BaSnZnSb2 [Cmc21, orthorhombic], 3 GPa
functional: PBEsol
calculated band gap E_g: 0.00 eV